Simulation summary

## Pt₂Cu₂Zn (space group R3̄m)
WC results
density of states within about 0.2 eV of the Fermi level: 0.443 states/eV per atom

## KCO₂H (space group Cmcm), (100) plane strained biaxially by +2%
r²SCAN results
hole mass (harmonic mean over directions): 2.399 m_e
median energy of the optical transitions: 12.93 eV
energy relative to the unstrained cell: 0.672 meV/atom
mean in-plane stress, positive in tension: 0.629 GPa

## CsNaPdSe₂ (space group Imm2)
GGA-PBEsol results
remark: without LO-TO splitting
highest zone-center phonon: 239 cm⁻¹

## WSTe (space group P63mc)
rev-vdW-DF2 results
shear modulus (Hill average): 41.20 GPa
Young's modulus (Hill average): 98.21 GPa
elastic constant C11: 185.5 GPa
elastic constant C12: 35.13 GPa
elastic constant C13: 12.96 GPa

## C₁₇H₁₀N₅O₈Se₄ (space group P1̄)
r2SCAN+D3(BJ) results
remark: doubtful
electron effective mass: 5.25 electron masses

## InSb (space group P6₃/mmc), 1 GPa
HSE results
computed band gap: 0.00 eV
measured: InSb (sphalerite, F-43m) at ambient pressure: band gap = 0.18 eV (at Γ)

## NaZnAsO4 (space group I-4)
HSE results
formation energy: -1.62 eV per atom

## ErV₂ (space group P6/mmm)
HSE results
spin polarisation near the Fermi level: 0.42 %
largest spin moment on one atom: 3.015 μB

## Ca₃P₂ (space group P6₃/mmc)
GW (G0W0 from r2SCAN) results
computed smallest direct gap: 2.944 eV
median energy of the optical transitions: 5.584 eV

## Cd₂HgZnSe₄ (space group Pm)
Stillinger-Weber (force field) results
volume: 26.5 Å³ per atom

## In₃Ga₄AlP₈ (space group Pm), shear strain of +4.5% between the [100] and [010] directions
GFN1-xTB (tight binding) results
energy relative to the unstrained cell: 3.504 meV/atom
shear stress: 1.070 GPa

## Mn₃Al (space group P6₃/mmc)
r2SCAN+rVV10 results
remark: not the ground state; doubtful
orbital moment of the most magnetic element: 0.002 μB

## RbKNaAs (space group P63mc)
r²SCAN results
hole mass (harmonic mean over directions): 0.953 m_e
shear modulus (Hill average): 10.10 GPa
Young's modulus (Hill average): 25.10 GPa
elastic constant C11: 34.40 GPa
elastic constant C12: 10.59 GPa

## Hf₄AlC₂As (space group P6̄m2)
MACE-MPA-0 (machine-learned potential) results
volume: 16.2 Å³ per atom

## CuOF (space group Pna21)
r²SCAN results
density of states within about 0.4 eV of the Fermi level: 0.384 states/eV per atom
spin polarisation near the Fermi level: -20.79 %
largest spin moment on one atom: 0.926 μB

## Be₂Sn₂P₃Sb (space group C2)
vdW-DF2 results
hole mass (harmonic mean over directions): 0.126 m_e
shear modulus (Hill average): 40.45 GPa
Young's modulus (Hill average): 97.73 GPa
Poisson's ratio (Hill average): 0.208
longitudinal speed of sound in a polycrystal: 5.143 km/s